## WMo3S3Se5 [Pm], P substituting for S (site 1 of 3), 1 in 6
HSE06+D3(BJ) results
remark: doubtful: it includes the strain energy of another functional's geometry
substitution energy: 1.97 eV

## NiAg2Al5 [R3m], Zn substituting for Ag (next to 6 Ag and 6 Al), 1 in 8
r2SCAN+SOC results
remark: doubtful: it includes the strain energy of another functional's geometry
substitution energy: 0.11 eV

## barium magnesium sulfide (BaMg2S3) [Immm, no. 71], selenium on the sulfur site (6-fold site), 1 of 27 replaced
BEEF-vdW results
remark: doubtful: it includes the strain energy of another functional's geometry
substitution energy: 0.43 eV

## lanthanum bismuth oxide (La2BiO2) [I4/mmm, no. 139], beryllium on the bismuth site, 1 of 5 replaced
DFT-r2SCAN results
substitution energy: 3.23 eV

## Ba-Y-In compound BaYIn2 [P4/mmm, no. 123], strontium on the barium site, 1 of 8 replaced
r2SCAN+SOC results
substitution energy: 0.11 eV

## Fe-Al compound Fe5Al8 [I-43m, no. 217], zinc on the aluminum site (11-fold site), 1 of 16 replaced
DFT-HSE06 results
remark: doubtful: it includes the strain energy of another functional's geometry
substitution energy: 0.07 eV

## ordered ZrIn0.5Al0.5 [P4/mmm, no. 123], cadmium on the aluminum site, 1 of 8 replaced
DFT-r2SCAN results
substitution energy: 0.87 eV

## BaB2GeO6 [R-3, no. 148], sulfur on the oxygen site, 1 of 24 replaced
DFT-HSE06 results
substitution energy: 4.00 eV

## palladium zinc selenide (Pd8Zn2Se) [P4/mmm, no. 123], bromine on the selenium site, 1 of 4 replaced
r2SCAN+SOC results
remark: doubtful: it includes the strain energy of another functional's geometry
substitution energy: 1.49 eV

## Mn2CoAl [F-43m], Au substituting for Al, 1 in 8
PET-OMat-S (machine-learned potential) results
substitution energy: 2.40 eV

## SrAuF4 [I4/mcm], Cl substituting for F, 1 in 16
DFT-r2SCAN results
substitution energy: 1.89 eV

## tantalum tungsten vanadium sulfide (TaWV2S8) [Pmm2, no. 25], antimony on the vanadium site (site 1 of 2), 1 of 4 replaced
r2SCAN+rVV10 results
remark: doubtful
substitution energy: 4.79 eV

## Y-Zr-Rh compound Y2ZrRh3 [P-3m1, no. 164], strontium on the yttrium site, 1 of 12 replaced
r2SCAN+SOC results
substitution energy: 1.59 eV

## Ti2AlN MAX phase, chromium on the titanium site, 1 of 16 replaced
DFT-r2SCAN results
substitution energy: 1.80 eV

## Ti-Au compound TiAu4 [C2/m, no. 12], nickel on the gold site, 1 of 24 replaced
DFT-HSE06 results
substitution energy: -0.17 eV

## Pd2Al [Pnma], Au substituting for Pd (site 2 of 2), 1 in 16
vdW-DF3-opt2 results
remark: doubtful: it includes the strain energy of another functional's geometry
substitution energy: 0.55 eV

## Nb6NiAu [Pm-3], Pt substituting for Ni, 1 in 4
DFT (LDA) results
remark: doubtful: it includes the strain energy of another functional's geometry
substitution energy: -1.63 eV

## hafnium rhodium antimonide (HfRh6Sb) [P4/mmm, no. 123], copper on the rhodium site (site 2 of 2), 1 of 24 replaced
DFT-r2SCAN results
substitution energy: 0.60 eV

## calcium rhodium gallium silicide (CaRh2GaSi) [P4/nmm, no. 129], thallium on the gallium site, 1 of 6 replaced
DFT-r2SCAN results
substitution energy: 1.47 eV

## L12 TiPt3 [Pm-3m, no. 221], rhenium on the platinum site, 1 of 24 replaced
DFT-PBEsol results
remark: doubtful
substitution energy: 0.76 eV

## lithium tantalum oxide (Li7TaO6) [R3, no. 146], selenium on the oxygen site (6-fold site), 1 of 24 replaced
DFT-PBEsol results
remark: doubtful: the cell isn't fully relaxed
substitution energy: 4.23 eV

## Mg-Pd-Sn compound Mg2Pd3Sn2 [R3m, no. 160], silver on the palladium site (site 2 of 3), 1 of 12 replaced
DFT-r2SCAN results
substitution energy: 1.41 eV

## Ta-Nb compound Ta2Nb7 [C2/m, no. 12], tungsten on the niobium site (site 1 of 4), 1 of 28 replaced
MACE-MPA-0 (machine-learned potential) results
substitution energy: -0.12 eV

## strontium silver copper silicide (SrAgCuSi2) [I-4m2, no. 119], cadmium on the silver site, 1 of 5 replaced
SevenNet-0 (machine-learned potential) results
substitution energy: 0.20 eV